Calculated properties

Within DFT-HSE06, Sn on Ga's site next to a vacancy of Ga in beta-Ga2O3 (space group C2/m) (charge -1, spin 1/2, on the Ga site with 4 O at a mean 1.84 Å and the Ga site with 4 O at a mean 1.84 Å, about Cs symmetry, nucleus: Sn with 6 O at 2.02 to 2.06 Å, part of the defect, 3.71 Å from the atom with the most spin) (remark: this charge is never the stable one) is found to have a N↑ − N↓ in the atom's Voronoi cell of 0.000 electrons. Within DFT-HSE06, an iron-on-lanthanum substitution (FeLa) in A-type La2O3 (charge +3, spin 2, about C1 symmetry, nucleus: Fe with 4 O at 1.70 to 1.73 Å, part of the defect and with the most spin) (remark: this charge is never the stable one; a lower, rearranged state exists) is found to have a N↑ − N↓ in the atom's Voronoi cell of 2.606 electrons, an atomic s spin population ρs (PAW sphere) of 0.011 electrons, a PAW-sphere p spin population of the atom of 0.023 electrons and a d contribution to the site's PAW-sphere spin magnetisation of 2.526 electrons. Within PBEsol on HSE06 geometries, Mo on In's site next to N on O's site in bixbyite In2O3 (space group Ia-3) (charge +1, spin 1/2, on the In site with 6 O at a mean 2.19 Å, about C1 symmetry, nucleus: Mo with 1 N at 1.76 Å and 5 O at 1.99 to 2.21 Å, part of the defect and with the most spin) (remark: not a gapped ground state in this method) is found to have a N↑ − N↓ in the atom's Voronoi cell of 0.606 electrons. A vacancy of O next to a vacancy of Y in cubic Y2O3 (space group Ia-3) (charge -2, spin 1/2, on the Y site with 6 O at a mean 2.28 Å, about C1 symmetry, nucleus: Y with 5 O at 2.20 to 2.35 Å, with the most spin) was studied in DD-PBE0 on HSE06 geometries, where its N↑ − N↓ in the atom's Voronoi cell equals 0.282 electrons.